{"formula": "AlN", "sg": "Fm-3m", "xc": "PBE", "modulus of rigidity (Hill average) [GPa]": 220.3, "aggregate Young's modulus Y (VRH) [GPa]": 509.4, "elastic constant C11 [GPa]": 419.2, "elastic constant C12 [GPa]": 160.9, "elastic constant C44 [GPa]": 315.0, "Poisson's ratio (Hill)": 0.156, "observed": "AlN (P63mc): shear modulus = 131 GPa (ceramic, average over several tests, plate impact tests), Young's modulus = 340 GPa (98% AlN ceramic), Poisson's ratio = 0.25 (ceramic, 298 K)"}
{"formula": "monoclinic SnSi₃CGe₃", "sg": "Pm", "xc": "MACE-MPA-0 (machine-learned potential)", "modulus of rigidity (Hill average) [GPa]": 26.95, "aggregate Young's modulus Y (VRH) [GPa]": 71.05, "Poisson's ratio (Hill)": 0.318, "HV (empirical estimate) [GPa]": 4.069}
{"formula": "ZnCd5W2N8", "sg": "P1", "xc": "PET-OMat-S (machine-learned potential)", "modulus of rigidity (Hill average) [GPa]": 39.26, "aggregate Young's modulus Y (VRH) [GPa]": 105.6, "highest Gamma-point phonon wavenumber of the calculated cell [cm-1]": 860.7, "ΔE_mix vs. Pmn21 Zn₃WN₄ and Pmn21 Cd₃WN₄ [meV atom⁻¹]": 5.740, "Poisson's ratio (Hill)": 0.345, "polycrystalline longitudinal sound velocity [km s⁻¹]": 4.694}
{"formula": "NbWCr2N2", "sg": "P4/nmm", "xc": "MACE-MPA-0 (machine-learned potential)", "modulus of rigidity (Hill average) [GPa]": 99.90, "aggregate Young's modulus Y (VRH) [GPa]": 267.1, "elastic constant C11 [GPa]": 446.6, "elastic constant C12 [GPa]": 252.6, "elastic constant C13 [GPa]": 169.2, "elastic constant C33 [GPa]": 401.1}
{"formula": "trigonal In₃Al₂GaAs₃Sb₃", "sg": "P31m", "xc": "PET-OMat-S (machine-learned potential)", "modulus of rigidity (Hill average) [GPa]": 21.75, "aggregate Young's modulus Y (VRH) [GPa]": 56.09, "highest Gamma-point phonon wavenumber of the calculated cell [cm-1]": 279.5, "ΔE_mix vs. P3m1 InGaAsSb and P3m1 InAlAsSb [meV atom⁻¹]": 0.616}
{"formula": "Hf2SnSiO8", "sg": "I-4m2", "xc": "MACE-MPA-0 (machine-learned potential)", "modulus of rigidity (Hill average) [GPa]": 52.60, "aggregate Young's modulus Y (VRH) [GPa]": 145.0, "highest Gamma-point phonon wavenumber of the calculated cell [cm-1]": 918.3, "Poisson's ratio (Hill)": 0.378, "polycrystalline longitudinal sound velocity [km s⁻¹]": 6.142, "transverse wave speed cT in a polycrystalline solid [km s⁻¹]": 2.718}
{"formula": "zinc-blende CdTe", "xc": "PBE+D3", "modulus of rigidity (Hill average) [GPa]": 12.67, "aggregate Young's modulus Y (VRH) [GPa]": 34.36, "elastic constant C11 [GPa]": 49.56, "elastic constant C12 [GPa]": 34.99, "elastic constant C44 [GPa]": 18.35, "Poisson's ratio (Hill)": 0.356, "observed": "shear modulus = 14 GPa (polycrystal, 298 K), Young's modulus = 38.4 GPa, C11 = 53.3 GPa (cubic, single crystal, 300 K, ultrasonic or resonance frequency), C12 = 36.81 GPa (zincblende, 298 K), C44 = 19.9 GPa (cubic, single crystal), Poisson's ratio = 0.41 (zincblende)"}
{"formula": "monoclinic ordered Cd₀.₅Zn₀.₅Cl₂", "sg": "C2/m", "xc": "PBEsol+D3(BJ)", "modulus of rigidity (Hill average) [GPa]": 15.63, "aggregate Young's modulus Y (VRH) [GPa]": 40.42}
{"formula": "cubic ordered Mg₂Sn₀.₅Si₀.₅O₄", "sg": "F-43m", "xc": "SevenNet-0 (machine-learned potential)", "modulus of rigidity (Hill average) [GPa]": 71.35, "aggregate Young's modulus Y (VRH) [GPa]": 183.7, "elastic constant C11 [GPa]": 215.6, "elastic constant C12 [GPa]": 107.6, "elastic constant C44 [GPa]": 85.99}
{"formula": "tetragonal ordered PbSnSe₁.₅S₀.₅", "sg": "I4/mmm", "xc": "LDA", "modulus of rigidity (Hill average) [GPa]": 33.01, "aggregate Young's modulus Y (VRH) [GPa]": 83.76, "highest Gamma-point phonon wavenumber of the calculated cell [cm-1]": 146.5, "Poisson's ratio (Hill)": 0.269, "polycrystalline longitudinal sound velocity [km s⁻¹]": 3.771, "transverse wave speed cT in a polycrystalline solid [km s⁻¹]": 2.120}
{"formula": "Y2CN3Br", "sg": "Cmmm", "xc": "PBE", "modulus of rigidity (Hill average) [GPa]": 29.02, "aggregate Young's modulus Y (VRH) [GPa]": 78.12}
{"formula": "trigonal Zn₆SeS₂Te₃", "sg": "P31m", "xc": "Stillinger-Weber (force field)", "modulus of rigidity (Hill average) [GPa]": 35.22, "aggregate Young's modulus Y (VRH) [GPa]": 93.37, "highest Gamma-point phonon wavenumber of the calculated cell [cm-1]": 412.4, "ΔE_mix vs. P3m1 Zn₂SeTe and P3m1 Zn₂STe [meV atom⁻¹]": -1.346}
{"formula": "rhombohedral LiGaSe₂", "sg": "R3m", "xc": "PBE", "remark": "doubtful", "modulus of rigidity (Hill average) [GPa]": 13.26, "aggregate Young's modulus Y (VRH) [GPa]": 34.96, "elastic constant C11 [GPa]": 62.97, "elastic constant C12 [GPa]": 33.02, "elastic constant C13 [GPa]": 15.52, "elastic constant C33 [GPa]": 44.51}
{"formula": "monoclinic ordered ZnS₀.₅Se₀.₂₅Te₀.₂₅", "sg": "Cm", "xc": "Stillinger-Weber (force field)", "modulus of rigidity (Hill average) [GPa]": 34.73, "aggregate Young's modulus Y (VRH) [GPa]": 91.66}
{"formula": "Mg2Cl3Br", "sg": "P-6m2", "xc": "PET-OMAD-S (machine-learned potential)", "modulus of rigidity (Hill average) [GPa]": 8.77, "aggregate Young's modulus Y (VRH) [GPa]": 24.34, "elastic constant C11 [GPa]": 38.79, "elastic constant C12 [GPa]": 37.37, "elastic constant C13 [GPa]": 13.33, "elastic constant C33 [GPa]": 134.6}
{"formula": "Fe4Te7S", "sg": "R3", "xc": "PET-OMat-S (machine-learned potential)", "modulus of rigidity (Hill average) [GPa]": 68.75, "aggregate Young's modulus Y (VRH) [GPa]": 168.7, "highest Gamma-point phonon wavenumber of the calculated cell [cm-1]": 275.6, "ΔE_mix vs. Pa-3 FeTe₂ and Pa-3 FeS₂ [meV atom⁻¹]": 59.33, "Poisson's ratio (Hill)": 0.227, "polycrystalline longitudinal sound velocity [km s⁻¹]": 4.923}
{"formula": "orthorhombic ordered PdGe₀.₅Si₀.₅", "sg": "Pmn2₁", "xc": "PET-OMAD-S (machine-learned potential)", "modulus of rigidity (Hill average) [GPa]": 53.93, "aggregate Young's modulus Y (VRH) [GPa]": 144.2}
{"formula": "orthorhombic ordered Ga₀.₂₅Al₀.₇₅P₀.₂₅Sb₀.₇₅", "sg": "Amm2", "xc": "PET-MAD-S 1.6 (machine-learned potential)", "modulus of rigidity (Hill average) [GPa]": 30.63, "aggregate Young's modulus Y (VRH) [GPa]": 77.85}
{"formula": "cubic ordered Al₀.₂₅Ga₀.₇₅Sb", "sg": "P-43m", "xc": "PET-OMAD-S (machine-learned potential)", "modulus of rigidity (Hill average) [GPa]": 27.00, "aggregate Young's modulus Y (VRH) [GPa]": 68.28, "ΔE_mix vs. F-43m GaSb and F-43m AlSb [meV atom⁻¹]": 2.857, "Poisson's ratio (Hill)": 0.265, "HV (empirical estimate) [GPa]": 4.076, "polycrystalline longitudinal sound velocity [km s⁻¹]": 4.014}
{"formula": "monoclinic SnGeSi₁₀", "sg": "Cm", "xc": "PBEsol", "modulus of rigidity (Hill average) [GPa]": 52.37, "aggregate Young's modulus Y (VRH) [GPa]": 130.3, "Poisson's ratio (Hill)": 0.244, "HV (empirical estimate) [GPa]": 7.908}
{"formula": "monoclinic WTiO₄", "sg": "P2/c", "xc": "MACE-MPA-0 (machine-learned potential)", "remark": "doubtful: it relaxed to a cell whose proportions differ from the given one's by over 8%", "modulus of rigidity (Hill average) [GPa]": 64.10, "aggregate Young's modulus Y (VRH) [GPa]": 173.6, "Poisson's ratio (Hill)": 0.354, "polycrystalline longitudinal sound velocity [km s⁻¹]": 6.282, "transverse wave speed cT in a polycrystalline solid [km s⁻¹]": 2.985, "Debye characteristic temperature from elastic data [K]": 444.5}
{"formula": "Cd6Te4SSe", "sg": "Cm", "xc": "PET-OMat-S (machine-learned potential)", "modulus of rigidity (Hill average) [GPa]": 13.25, "aggregate Young's modulus Y (VRH) [GPa]": 35.62, "highest Gamma-point phonon wavenumber of the calculated cell [cm-1]": 233.9, "ΔE_mix vs. Cm Cd₆S₅Se and Cm Cd₆Te₅Se [meV atom⁻¹]": 10.80}
{"formula": "tetragonal YTh", "sg": "P4/mmm", "xc": "r2SCAN", "remark": "doubtful", "modulus of rigidity (Hill average) [GPa]": 30.11, "enthalpy of mixing ΔH_mix with respect to pure Fm-3m thorium and Fm-3m yttrium [meV atom⁻¹]": 12.39, "Poisson's ratio (Hill)": 0.233, "polycrystalline longitudinal sound velocity [km s⁻¹]": 3.243, "transverse wave speed cT in a polycrystalline solid [km s⁻¹]": 1.915, "Debye characteristic temperature from elastic data [K]": 198.0}
{"formula": "cubic ThSc₃", "sg": "Pm-3m", "xc": "PET-MAD-S 1.6 (machine-learned potential)", "modulus of rigidity (Hill average) [GPa]": 20.62, "aggregate Young's modulus Y (VRH) [GPa]": 55.12, "highest Gamma-point phonon wavenumber of the calculated cell [cm-1]": 188.3, "enthalpy of mixing ΔH_mix with respect to pure Fm-3m thorium and Fm-3m scandium [meV atom⁻¹]": -35.70, "Poisson's ratio (Hill)": 0.337, "polycrystalline longitudinal sound velocity [km s⁻¹]": 3.833}